Relaxed structures from a DFT study of these cases:
- an O vacancy with added F near the interface of Al2SiO5 on GaN(0001)
- an O vacancy near the interface of Al2SiO5 on GaN(0001)

They can include metastable forms and reference structures, such as a clean host or a free molecule. Learned potentials proposed many of the starting structures, and made any amorphous part.

A periodic cell (Al30FGa75H4N75O76Si15, charge -1), relaxed in r2SCAN:
276
Lattice="11.4785 0 0 -0.4415 11.47 0 0.5053 -0.5656 23.5528" pbc="T T T"
N 3.615 0.934 0.03
N 7.252 8.613 0.045
N 1.015 10.142 0.041
N 0.493 1.667 0.064
N 2.71 3.97 0.08
N 8.101 5.561 0.096
N 10.3 7.854 0.067
N 9.399 10.876 0.082
Ga 8.475 0.729 0.508
Ga 5.413 1.51 0.498
Ga 3.654 7.544 0.52
Ga 7.605 3.741 0.572
Ga 4.527 4.513 0.573
Ga 1.435 5.298 0.622
Ga 9.902 6.008 0.607
Ga 6.708 6.829 0.616
Ga 5.861 9.841 0.555
Ga 2.844 10.56 0.579
Ga 2.268 2.202 0.683
Ga 10.718 3.011 0.655
Ga 0.602 8.338 0.655
Ga 8.95 9.084 0.72
Ga -0.311 11.384 0.716
N 8.487 0.69 2.491
N 5.413 1.45 2.486
N 7.62 3.745 2.538
N 3.629 7.567 2.53
N 5.861 9.885 2.529
N 2.773 10.623 2.55
N 2.309 2.195 2.613
N 10.711 2.983 2.603
N 4.524 4.5 2.555
N 1.442 5.298 2.581
N 9.844 6.043 2.572
N 6.737 6.814 2.581
N 0.576 8.338 2.59
N 8.961 9.103 2.64
N -0.331 11.382 2.637
Ga 6.728 0.19 3.171
Ga 3.661 0.929 3.193
Ga 8.93 2.47 3.18
Ga 5.848 3.234 3.163
Ga 2.766 4.001 3.192
Ga 11.16 4.772 3.215
Ga 8.062 5.534 3.182
Ga 4.958 6.292 3.162
Ga 1.9 7.065 3.227
Ga 10.289 7.82 3.229
Ga 7.168 8.597 3.2
Ga 4.093 9.344 3.17
Ga 1.021 10.12 3.232
Ga 9.365 10.9 3.225
Ga 0.548 1.703 3.251
N 6.73 0.187 5.136
N 8.935 2.465 5.138
N 5.843 3.232 5.126
N 8.057 5.529 5.143
N 4.957 6.293 5.127
N 4.082 9.355 5.139
N 3.642 0.934 5.155
N 0.55 1.697 5.199
N 2.752 3.99 5.154
N 11.153 4.762 5.162
N 1.878 7.064 5.175
N 10.277 7.832 5.178
N 7.167 8.597 5.155
N 0.999 10.124 5.182
N 9.375 10.894 5.173
Ga 11.583 -0.088 5.83
Ga 8.492 0.693 5.797
Ga 5.4 1.458 5.782
Ga 2.323 2.211 5.815
Ga 10.697 2.98 5.79
Ga 7.606 3.74 5.767
Ga 4.52 4.513 5.769
Ga 1.442 5.273 5.792
Ga 9.826 6.039 5.775
Ga 6.716 6.803 5.766
Ga 3.653 7.569 5.788
Ga 0.566 8.345 5.823
Ga 8.933 9.103 5.794
Ga 5.84 9.87 5.785
Ga 2.766 10.622 5.817
N 8.501 0.69 7.746
N 5.382 1.463 7.732
N 10.698 2.978 7.74
N 7.602 3.733 7.722
N 4.506 4.512 7.721
N 1.438 5.274 7.739
N 9.832 6.038 7.717
N 6.707 6.8 7.718
N 3.648 7.563 7.733
N 8.932 9.098 7.748
N 5.833 9.873 7.738
N 11.569 -0.095 7.795
N 2.31 2.203 7.786
N 0.569 8.36 7.775
N 2.75 10.617 7.782
Ga 6.719 0.2 8.348
Ga 8.052 5.534 8.31
Ga 3.644 0.919 8.423
Ga 0.524 1.698 8.396
Ga 8.936 2.477 8.38
Ga 5.822 3.251 8.37
Ga 2.757 4.008 8.394
Ga 11.153 4.762 8.358
Ga 4.945 6.281 8.4
Ga 1.892 7.058 8.383
Ga 10.273 7.824 8.357
Ga 7.156 8.583 8.363
Ga 4.076 9.328 8.414
Ga 9.351 10.87 8.431
Ga 0.992 10.139 8.471
N 8.067 5.545 10.235
N 6.711 0.23 10.268
N 8.941 2.492 10.341
N 5.807 3.268 10.315
N 11.159 4.758 10.306
N 1.89 7.055 10.312
N 10.295 7.811 10.289
N 7.142 8.571 10.305
N 3.634 0.905 10.401
N 0.495 1.694 10.357
N 2.739 4.009 10.356
N 4.933 6.259 10.354
N 4.077 9.298 10.354
N 9.306 10.861 10.412
N 0.972 10.169 10.483
Ga 2.281 2.21 10.887
Ga 7.588 3.795 10.867
Ga 9.822 6.041 10.859
Ga 6.71 6.777 10.888
Ga 0.569 8.318 10.929
Ga 5.84 9.886 10.898
Ga 8.434 0.717 10.977
Ga 5.403 1.468 10.952
Ga 10.692 3.01 10.98
Ga 1.427 5.3 10.959
Ga 8.908 9.018 11.008
Ga 11.485 -0.061 11.059
Ga 4.494 4.513 11.071
Ga 3.634 7.532 11.1
Ga 2.814 10.566 11.12
H 9.034 8.658 12.486
O 5.99 10.38 12.604
O 2.195 2.131 12.735
O 7.563 3.826 12.716
O 9.77 5.689 12.704
O 6.826 6.397 12.669
O 0.881 8.144 12.735
O 8.338 1.088 12.849
O 5.452 1.811 12.806
O 1.159 5.444 12.85
O 11.08 0.379 12.914
O 11.064 3.166 12.88
O 4.151 4.158 12.913
O 3.545 7.087 12.865
O 3.265 10.197 12.864
Al 7.095 2.263 13.441
Al 0.599 1.805 13.519
Al 11.111 4.839 13.5
Al 8.174 5.424 13.525
Al 3.833 2.197 13.614
Al 2.145 6.639 13.77
Al 9.493 0.178 13.896
O 8.125 10.082 14.007
Si 6.432 10.076 14.089
Si 0.5 8.779 14.169
Al 6.297 7.014 14.271
Si 2.835 10.682 14.331
O 1.264 10.172 14.415
O 3.411 0.77 14.477
Si 4.257 4.684 14.485
O 10.449 8.792 14.509
O 8.074 7.008 14.635
O 5.921 8.637 14.584
O 5.539 5.556 14.831
O 8.799 4.465 14.872
Al 8.78 8.607 14.868
O 2.919 5.514 15.048
O 7.122 2.427 15.112
O 4.012 3.171 15.112
O 1.152 7.531 15.065
O 6.468 -0.293 15.165
O 0.759 1.832 15.197
O 11.201 5.266 15.276
O 9.751 0.738 15.476
O 3.515 10.232 15.816
Si 9.779 4.761 16.05
Al 11.537 6.8 16.423
O 8.574 9.237 16.425
Al 1.059 0.852 16.527
Al 5.577 -0.34 16.642
Si 6.673 2.432 16.613
O 5.307 1.52 16.839
O 0.701 10.604 16.848
O 10.145 3.401 16.899
Al 2.754 5.178 16.879
Al 9.502 1.337 17.029
O 9.674 6.131 16.956
Al 3.592 2.543 17.061
O 1.844 3.548 17.141
O 2.683 0.975 17.204
O 4.175 4.293 17.317
O 6.627 3.821 17.367
O 1.428 6.247 17.413
O 11.118 8.19 17.395
Al 2.629 10.656 17.353
O 7.794 1.571 17.533
O 3.858 6.798 17.701
Al 0.261 3.251 17.772
O 6.681 6.788 17.809
O 6.523 10.131 17.787
O 11.317 1.4 17.891
Si 8.13 9.699 17.853
Si 0.351 9.466 17.962
O 9.381 -0.288 18.239
O 1.979 9.107 18.198
O 4.186 10.786 18.193
Al 8.406 6.728 18.257
Al 2.369 7.387 18.464
Al 5.372 3.962 18.628
Si 5.273 6.888 18.571
O 8.451 8.445 18.838
F 3.981 2.61 18.876
O 11.344 4.099 19.244
Al 5.422 10.078 19.224
O 11.239 10.216 19.229
Al 10.754 0.173 19.265
O 8.861 5.322 19.296
Al 7.571 1.745 19.388
O 9.201 2.534 19.45
O 4.981 8.305 19.388
O 5.281 5.537 19.574
O 6.324 2.893 19.738
Si 9.763 4.086 19.695
O 7.098 0.104 19.965
O 2.067 6.978 20.068
O 10.707 0.904 20.927
O 5.355 10.062 21.1
O 1.77 -0.369 21.305
O 1.447 2.567 21.305
O 10.114 3.808 21.326
O 2.341 4.734 21.303
O 9.403 7.323 21.305
O 8.045 9.871 21.344
O 7.719 1.944 21.398
O 6.381 7.478 21.352
O 2.948 9.048 21.362
O 4.684 2.681 21.489
Si 6.32 2.969 21.515
Al 0.475 4.23 21.536
Al 5.685 5.858 21.494
O 0.273 6.019 21.471
Si 2.443 6.36 21.5
O 4.068 6.684 21.526
Al 4.639 8.435 21.471
O 0.25 8.651 21.458
Si 6.767 10.834 21.478
Al 9.468 2.131 21.578
O 6.786 4.517 21.561
Al 7.941 8.151 21.691
Al 0.863 0.996 21.761
Al 3.088 3.214 21.766
Si 1.541 9.594 21.815
Si 10.887 7.319 21.86
H 4.077 0.372 22.562
H 8.55 4.992 22.629
H 9.906 10.237 22.616
N 7.2 -0.336 23.266
N 2.324 6.527 23.372
N 9.501 1.934 23.469
N 6.363 2.704 23.45
N 11.714 4.171 23.507
N 5.485 5.716 23.537
N 4.65 8.743 23.482

A periodic cell (Al30FGa75H4N75O76Si15, net moment 1 μB), relaxed in r2SCAN:
276
Lattice="11.4785 0 0 -0.4415 11.47 0 0.5053 -0.5656 23.5528" pbc="T T T"
N 0.489 1.678 0.036
N 7.247 8.613 0.045
N 1.002 10.144 0.048
N 3.605 0.899 0.081
N 8.076 5.554 0.077
N 10.286 7.853 0.074
N 9.395 10.882 0.08
N 4.961 6.279 0.359
Ga 8.472 0.733 0.502
Ga 5.393 1.473 0.537
Ga 2.275 2.22 0.642
Ga 10.706 3.004 0.645
Ga 7.588 3.726 0.575
Ga 4.49 4.43 0.627
Ga 1.469 5.279 0.573
Ga 9.892 6.006 0.626
Ga 3.579 7.581 0.594
Ga 5.865 9.841 0.587
Ga 2.816 10.562 0.62
Ga 6.765 6.853 0.66
Ga 0.58 8.346 0.679
Ga 8.95 9.098 0.728
Ga -0.314 11.404 0.711
N 8.48 0.689 2.487
N 5.411 1.434 2.515
N 7.615 3.744 2.539
N 5.857 9.878 2.546
N 2.302 2.2 2.594
N 10.702 2.978 2.593
N 4.513 4.483 2.598
N 1.446 5.292 2.559
N 9.834 6.042 2.578
N 6.746 6.814 2.612
N 3.619 7.572 2.575
N 0.564 8.336 2.607
N 8.954 9.105 2.644
N 2.764 10.614 2.576
N -0.334 11.382 2.632
Ga 6.731 0.184 3.19
Ga 3.645 0.932 3.198
Ga 0.546 1.705 3.242
Ga 8.927 2.467 3.181
Ga 5.85 3.219 3.183
Ga 2.746 3.992 3.208
Ga 11.163 4.767 3.202
Ga 8.065 5.52 3.205
Ga 4.955 6.283 3.185
Ga 1.879 7.051 3.241
Ga 10.278 7.819 3.242
Ga 7.169 8.601 3.229
Ga 4.089 9.35 3.205
Ga 1.008 10.118 3.248
Ga 9.364 10.903 3.228
N 6.731 0.177 5.148
N 8.933 2.46 5.137
N 5.845 3.227 5.139
N 4.955 6.291 5.143
N 3.636 0.931 5.16
N 0.546 1.693 5.192
N 2.745 3.987 5.165
N 11.151 4.759 5.155
N 8.057 5.523 5.156
N 1.872 7.06 5.186
N 10.273 7.828 5.186
N 7.164 8.595 5.175
N 4.08 9.353 5.162
N 0.994 10.121 5.194
N 9.373 10.889 5.175
Ga 11.58 -0.089 5.834
Ga 8.493 0.688 5.802
Ga 5.398 1.451 5.782
Ga 2.315 2.205 5.814
Ga 10.697 2.976 5.785
Ga 7.609 3.733 5.775
Ga 4.516 4.507 5.774
Ga 1.434 5.27 5.799
Ga 9.827 6.034 5.783
Ga 6.716 6.798 5.778
Ga 3.648 7.567 5.802
Ga 0.561 8.342 5.833
Ga 8.934 9.1 5.806
Ga 5.836 9.865 5.808
Ga 2.76 10.621 5.828
N 8.501 0.684 7.75
N 5.388 1.456 7.729
N 10.699 2.972 7.737
N 7.608 3.729 7.726
N 4.505 4.51 7.726
N 1.434 5.274 7.744
N 9.833 6.035 7.726
N 6.709 6.794 7.725
N 3.646 7.566 7.748
N 11.567 -0.1 7.8
N 2.306 2.198 7.78
N 0.57 8.357 7.785
N 8.933 9.089 7.757
N 5.827 9.864 7.76
N 2.75 10.614 7.792
Ga 8.053 5.529 8.316
Ga 6.722 0.193 8.351
Ga 3.646 0.922 8.408
Ga 0.524 1.693 8.393
Ga 8.94 2.469 8.381
Ga 5.828 3.244 8.357
Ga 2.751 4 8.381
Ga 11.151 4.754 8.357
Ga 4.946 6.282 8.396
Ga 1.89 7.056 8.391
Ga 10.278 7.82 8.37
Ga 7.158 8.575 8.37
Ga 4.067 9.327 8.441
Ga 9.349 10.863 8.431
Ga 0.993 10.136 8.476
N 8.069 5.541 10.243
N 6.717 0.217 10.274
N 8.947 2.483 10.344
N 5.818 3.26 10.3
N 2.732 3.998 10.345
N 11.16 4.744 10.305
N 1.894 7.051 10.323
N 10.31 7.805 10.308
N 7.143 8.562 10.308
N 3.647 0.919 10.373
N 0.501 1.683 10.357
N 4.936 6.265 10.351
N 4.059 9.303 10.402
N 9.301 10.847 10.407
N 0.982 10.168 10.493
Ga 5.416 1.463 10.93
Ga 2.287 2.199 10.871
Ga 7.595 3.785 10.865
Ga 1.425 5.293 10.941
Ga 9.828 6.031 10.855
Ga 6.714 6.773 10.897
Ga 5.845 9.876 10.899
Ga 11.479 -0.077 11.04
Ga 8.439 0.709 10.978
Ga 10.699 2.995 10.977
Ga 4.498 4.508 11.005
Ga 0.584 8.319 10.951
Ga 8.909 9.008 11.014
Ga 3.635 7.517 11.116
Ga 2.813 10.609 11.127
H 9.023 8.631 12.488
O 5.978 10.315 12.615
O 2.247 2.038 12.739
O 7.561 3.821 12.714
O 9.778 5.647 12.697
O 6.826 6.409 12.684
O 8.338 1.08 12.848
O 5.478 1.798 12.793
O 4.155 4.178 12.841
O 1.149 5.462 12.829
O 0.979 8.205 12.762
O 11.065 0.348 12.882
O 11.112 3.133 12.887
O 3.552 7.081 12.896
O 3.285 10.639 12.909
Al 0.611 1.732 13.496
Al 3.884 2.22 13.534
Al 7.118 2.261 13.46
Al 11.129 4.813 13.48
Al 8.176 5.433 13.5
Al 2.119 6.651 13.764
Al 9.499 0.167 13.888
O 8.131 10.078 13.999
Si 6.446 10.065 14.097
Si 0.56 8.83 14.199
Al 6.355 7.048 14.303
Si 4.268 4.765 14.382
Si 2.868 10.853 14.435
O 10.498 8.931 14.463
O 1.366 10.193 14.488
O 8.139 7.048 14.601
O 5.93 8.649 14.652
O 3.494 0.972 14.765
O 5.512 5.625 14.828
Al 8.845 8.639 14.845
O 8.681 4.504 14.902
O 4.175 3.229 15.005
O 2.865 5.407 15.005
O 0.791 1.542 15.142
O 7.12 2.423 15.14
O 1.126 7.516 15.071
O 6.483 -0.29 15.158
O 11.146 5.222 15.25
O 9.662 0.745 15.47
O 3.564 10.296 15.862
Si 9.721 4.737 16.033
Al 11.554 6.732 16.435
O 8.629 9.221 16.424
Al 3.751 2.179 16.466
Si 6.664 2.443 16.637
Al 1.075 0.912 16.662
Al 5.206 11.036 16.666
O 5.357 1.423 16.831
Al 2.522 4.809 16.771
O 9.965 3.349 16.884
O 1.41 3.447 16.858
O 0.762 10.628 16.949
Al 9.437 1.31 17.029
O 9.709 6.088 16.981
O 2.725 0.988 17.318
O 6.387 3.824 17.349
O 3.818 3.765 17.429
O 1.468 6.13 17.366
O 11.158 8.151 17.377
Al 2.651 10.633 17.424
O 3.944 6.753 17.495
O 6.784 6.859 17.517
O 7.766 1.635 17.607
Al 11.511 3.233 17.796
Si 8.151 9.687 17.838
O 6.547 10.149 17.77
O 11.237 1.387 17.935
Si 0.392 9.414 17.983
O 9.357 -0.301 18.238
Al 8.43 6.75 18.191
O 2.02 9.018 18.187
O 4.216 10.761 18.234
Si 5.37 6.95 18.259
Al 2.473 7.266 18.356
Al 5.151 3.913 18.647
O 8.438 8.439 18.841
O 11.226 4.204 19.19
O 5.099 8.261 19.206
Al 5.449 10.015 19.221
O 11.214 10.15 19.234
Al 10.728 0.111 19.284
O 8.728 5.368 19.337
O 5.41 5.616 19.279
Al 7.493 1.804 19.458
O 9.127 2.61 19.531
O 6.115 2.833 19.74
Si 9.693 4.168 19.736
F 3.763 3.731 19.906
O 7.12 0.124 20.038
O 2.21 6.855 19.981
O 10.678 0.907 20.914
Al 5.609 5.916 20.999
O 5.372 9.968 21.078
O 1.429 2.575 21.235
O 1.774 -0.378 21.293
O 9.404 7.281 21.315
O 6.381 7.432 21.349
O 7.649 2.09 21.404
O 10.107 3.876 21.35
O 2.92 8.959 21.381
O 8.045 9.828 21.351
Al 9.434 2.176 21.545
Al 3.175 3.181 21.535
O 2.266 4.739 21.51
O 0.332 6.073 21.463
Si 2.409 6.354 21.499
O 0.235 8.666 21.458
Si 6.761 10.78 21.494
O 4.628 2.132 21.622
Si 6.116 2.828 21.595
Al 0.486 4.241 21.607
O 4.094 6.622 21.58
Al 4.612 8.416 21.611
Al 0.866 1.009 21.727
O 6.145 4.465 21.694
Al 7.945 8.115 21.693
Si 1.533 9.591 21.826
Si 10.889 7.332 21.871
H 4.112 0.41 22.614
H 8.59 5.016 22.611
H 9.904 10.241 22.613
N 7.189 -0.354 23.264
N 9.481 1.938 23.443
N 2.319 6.565 23.4
N 6.339 2.669 23.508
N 3.247 3.395 23.54
N 11.7 4.178 23.534
N 4.643 8.74 23.526

A periodic cell (Al30FGa75H4N75O76Si15, net moment 1 μB), relaxed in r2SCAN:
276
Lattice="11.4785 0 0 -0.4415 11.47 0 0.5053 -0.5656 23.5528" pbc="T T T"
N 3.558 0.918 0.035
N 7.207 8.595 0.028
N 0.429 1.644 0.102
N 2.665 3.961 0.088
N 8.039 5.553 0.091
N 10.257 7.851 0.08
N 0.972 10.128 0.056
N 9.353 10.865 0.082
Ga 8.431 0.72 0.494
Ga 5.358 1.485 0.492
Ga 7.54 3.73 0.547
Ga 3.606 7.519 0.542
Ga 10.659 3.012 0.648
Ga 4.474 4.507 0.578
Ga 1.384 5.293 0.627
Ga 9.842 6.009 0.625
Ga 6.662 6.823 0.622
Ga 5.826 9.825 0.556
Ga 2.794 10.55 0.599
Ga 2.211 2.189 0.692
Ga 0.567 8.322 0.668
Ga 8.9 9.077 0.722
Ga -0.36 11.364 0.739
N 8.455 0.686 2.481
N 5.382 1.442 2.477
N 7.58 3.74 2.518
N 3.601 7.558 2.539
N 5.832 9.878 2.526
N 2.277 2.19 2.62
N 10.672 2.983 2.6
N 4.494 4.496 2.554
N 1.41 5.294 2.586
N 9.806 6.043 2.583
N 6.703 6.81 2.583
N 0.547 8.331 2.601
N 8.927 9.099 2.641
N 2.744 10.615 2.562
N -0.363 11.37 2.655
Ga 6.701 0.185 3.166
Ga 3.631 0.924 3.195
Ga 0.511 1.7 3.248
Ga 8.894 2.467 3.171
Ga 5.817 3.227 3.159
Ga 2.734 3.997 3.193
Ga 11.126 4.769 3.216
Ga 8.028 5.526 3.181
Ga 4.93 6.285 3.172
Ga 1.87 7.059 3.236
Ga 10.257 7.819 3.235
Ga 7.139 8.591 3.206
Ga 4.068 9.337 3.176
Ga 0.992 10.112 3.244
Ga 9.331 10.895 3.23
N 6.718 0.184 5.132
N 8.92 2.466 5.132
N 5.831 3.234 5.123
N 8.044 5.528 5.142
N 4.943 6.294 5.135
N 4.07 9.354 5.144
N 3.629 0.934 5.157
N 0.533 1.698 5.198
N 2.739 3.993 5.156
N 11.139 4.764 5.166
N 1.866 7.067 5.185
N 10.265 7.835 5.184
N 7.154 8.597 5.161
N 0.987 10.124 5.193
N 9.36 10.893 5.178
Ga 11.571 -0.086 5.83
Ga 8.48 0.694 5.794
Ga 5.392 1.458 5.773
Ga 2.308 2.212 5.804
Ga 10.683 2.981 5.786
Ga 7.597 3.741 5.762
Ga 4.508 4.513 5.767
Ga 1.429 5.276 5.793
Ga 9.815 6.042 5.778
Ga 6.707 6.803 5.765
Ga 3.642 7.572 5.795
Ga 0.554 8.345 5.831
Ga 8.922 9.103 5.799
Ga 5.828 9.87 5.788
Ga 2.756 10.622 5.818
N 8.507 0.695 7.748
N 5.394 1.469 7.724
N 10.703 2.985 7.741
N 7.614 3.742 7.719
N 4.512 4.52 7.725
N 1.441 5.286 7.743
N 9.84 6.049 7.724
N 6.716 6.804 7.718
N 3.653 7.574 7.745
N 5.835 9.875 7.746
N 11.575 -0.089 7.8
N 2.311 2.211 7.777
N 0.576 8.367 7.787
N 8.94 9.101 7.755
N 2.756 10.624 7.787
Ga 6.727 0.202 8.341
Ga 8.062 5.542 8.31
Ga 3.651 0.934 8.397
Ga 0.53 1.705 8.392
Ga 8.944 2.482 8.377
Ga 5.837 3.257 8.35
Ga 2.758 4.013 8.378
Ga 11.159 4.768 8.356
Ga 4.959 6.293 8.392
Ga 1.898 7.067 8.39
Ga 10.284 7.833 8.372
Ga 7.166 8.585 8.361
Ga 4.079 9.338 8.427
Ga 9.359 10.874 8.428
Ga 1 10.147 8.473
N 8.097 5.557 10.238
N 6.733 0.232 10.268
N 8.965 2.5 10.344
N 5.842 3.28 10.299
N 2.753 4.017 10.349
N 11.184 4.766 10.31
N 1.916 7.069 10.327
N 10.329 7.826 10.315
N 7.166 8.575 10.301
N 3.662 0.937 10.367
N 0.52 1.704 10.362
N 4.966 6.279 10.352
N 4.087 9.318 10.386
N 9.331 10.867 10.412
N 1.001 10.185 10.497
Ga 5.432 1.48 10.915
Ga 2.306 2.217 10.871
Ga 7.62 3.81 10.862
Ga 9.851 6.051 10.861
Ga 6.746 6.787 10.9
Ga 5.867 9.889 10.893
Ga 8.461 0.719 10.965
Ga 10.718 3.019 10.98
Ga 4.52 4.524 10.997
Ga 1.449 5.313 10.954
Ga 0.605 8.337 10.955
Ga 8.926 9.029 11.017
Ga 11.507 -0.052 11.054
Ga 3.665 7.538 11.101
Ga 2.838 10.621 11.107
H 9.036 8.686 12.501
O 6.088 10.312 12.607
O 2.281 2.083 12.744
O 7.618 3.846 12.719
O 9.835 5.692 12.711
O 6.916 6.431 12.688
O 8.386 1.085 12.838
O 5.51 1.831 12.778
O 1.013 8.221 12.775
O 11.128 0.39 12.917
O 11.149 3.179 12.889
O 4.196 4.194 12.856
O 1.21 5.488 12.856
O 3.606 7.114 12.885
O 3.365 10.601 12.875
Al 7.161 2.268 13.41
Al 0.653 1.798 13.514
Al 3.925 2.276 13.538
Al 11.177 4.853 13.505
Al 8.255 5.429 13.54
Al 2.167 6.718 13.759
Al 9.549 0.202 13.902
Si 6.513 10.08 14.104
O 8.2 10.109 14.06
Si 0.605 8.883 14.203
Al 6.425 7.063 14.291
Si 4.33 4.804 14.381
O 1.386 10.285 14.417
Si 2.928 10.876 14.384
O 10.546 8.942 14.5
O 8.196 7.037 14.647
O 3.56 0.986 14.707
O 6.003 8.659 14.656
O 5.607 5.622 14.82
O 8.889 4.462 14.897
Al 8.894 8.647 14.902
O 2.988 5.53 15.037
O 6.513 -0.273 15.148
O 7.19 2.421 15.082
O 4.185 3.282 15.05
O 1.213 7.6 15.096
O 0.85 1.769 15.194
O 11.281 5.28 15.283
O 9.791 0.824 15.466
O 3.593 10.287 15.809
Si 9.879 4.757 16.077
Al 0.142 6.787 16.446
Al 3.771 2.225 16.51
O 8.658 9.209 16.481
Al 1.032 0.832 16.591
Si 6.731 2.425 16.572
Al 5.236 11.022 16.651
O 5.402 1.454 16.814
O 1.67 3.617 16.826
Al 9.598 1.623 16.939
Al 2.843 5.126 16.866
O 0.752 10.578 16.859
O 10.235 3.406 16.953
O 9.739 6.111 16.987
O 2.712 0.964 17.186
O 6.508 3.868 17.203
O 1.508 6.202 17.402
O 11.17 8.16 17.419
Al 2.666 10.643 17.354
O 7.875 1.665 17.521
O 3.909 3.789 17.582
O 3.905 6.574 17.616
O 6.701 6.75 17.681
O 6.52 10.082 17.753
O 11.242 1.35 17.887
Si 8.147 9.667 17.896
Si 0.411 9.434 17.978
Al 0.413 3.181 18.094
Al 8.408 6.713 18.211
O 2.053 9.063 18.156
O 4.212 10.792 18.19
O 9.303 -0.384 18.396
Al 2.459 7.34 18.439
Si 5.321 6.852 18.479
Al 5.439 3.996 18.572
O 8.391 8.38 18.868
F 1.738 2.624 19.008
O 4.92 8.257 19.21
Al 5.412 10.02 19.207
O 11.299 10.211 19.224
Al 10.715 0.109 19.275
O 11.238 4.239 19.329
O 8.71 5.313 19.284
Al 7.535 1.703 19.389
O 9.139 2.575 19.501
O 5.307 5.527 19.493
O 6.148 2.759 19.606
Si 9.663 4.139 19.743
O 7.035 0.059 19.959
O 2.055 6.969 20.024
O 10.643 0.896 20.919
O 5.33 9.967 21.064
O 1.729 -0.355 21.34
O 7.617 1.949 21.34
O 2.29 4.717 21.281
O 9.377 7.267 21.313
O 6.321 7.457 21.321
O 8.01 9.828 21.336
O 4.556 2.607 21.407
O 10.005 3.859 21.373
O 2.895 9.04 21.368
Al 9.392 2.144 21.546
O 1.31 2.592 21.474
Si 6.189 2.906 21.505
Al 0.399 4.242 21.547
O 6.643 4.449 21.47
Al 5.618 5.847 21.501
O 0.318 6.064 21.504
Si 2.355 6.342 21.48
O 4.007 6.662 21.495
O 0.193 8.673 21.467
Si 6.723 10.775 21.464
Al 4.564 8.411 21.557
Al 7.902 8.105 21.667
Al 0.776 0.983 21.795
Al 2.986 3.196 21.788
Si 1.493 9.601 21.833
Si 10.858 7.331 21.88
H 4.006 0.354 22.567
H 8.528 4.998 22.623
H 9.871 10.22 22.616
N 7.147 -0.357 23.242
N 9.433 1.928 23.439
N 6.281 2.682 23.414
N 2.292 6.516 23.378
N 11.65 4.187 23.524
N 5.445 5.705 23.526
N 4.603 8.726 23.503
